DFT results

monoclinic hafnium oxide, F-Si pair (FO–SiHf), charge 0, spin 1/2, on the O site with 3 Hf at a mean 2.08 Å, about C1 symmetry, nucleus: O with 3 Hf at 2.08 to 2.18 Å, 2.44 Å from the atom with the most spin by HSE06 → isotropic part of the ¹⁷O hyperfine tensor -63.8 MHz, A_dip(¹⁷O) (A∥ = A_iso + 2A_dip) -6.78 MHz, electric quadrupole interaction constant eQV_zz/h of O-17 0.55 MHz, electric field gradient asymmetry parameter 0.76, spin-up minus spin-down electron count in the atom's Voronoi cell 0.061 electrons, s-orbital spin population in the atom's PAW sphere 0.007 electrons